Computed values

| crystal | symmetry | case | theory | calculated bandgap [eV] |
|---|---|---|---|---|
| PdNiAuIn | Pmmm | - | PBEsol+SOC | 0.0 |
| molybdenum dioxide (MoO2) | Pa-3 | shear strain of +3.6% between the [001] and [110] directions | HSE06 | 0.0 |